Calculated properties

## pristine Ru(0001) compared with an amorphous Si3N4 surface carrying 4.3 NH2 and 4.3 NH groups per nm², initial uptake of bis(ethylcyclopentadienyl)ruthenium after the inhibitor N,N-dimethylaniline (100 Pa; a full layer wherever it stays), precursor pressure of 10 Pa
transition-state theory on r2SCAN+rVV10 (no better than guessing on published processes) results
remark: this method missed its lab check on sticking probabilities; first steps on ideal surfaces, not a film's selectivity; one patch of a glass that a learned potential made; the slab has a lower form; this approach missed its lab check on selectivity; uptake on Ru(0001) is rough; uptake on Si3N4 is rough
log10[uptake rate on Ru(0001) / uptake rate on Si3N4] at 150 °C: 12.9
log10[uptake rate on Ru(0001) / uptake rate on Si3N4] at 250 °C: 10.4
log10[uptake rate on Ru(0001) / uptake rate on Si3N4] at 350 °C: 8.7